Computed values

DFT (PBEsol) gives trigonal Zn₂CdTe₂Se (P3m1) (remark: doubtful: it includes the strain energy of another functional's geometry) a ΔH_mix relative to CdZn₂Se₃ (P3m1) and CdZn₂Te₃ (P3m1) of 27.98 meV/atom.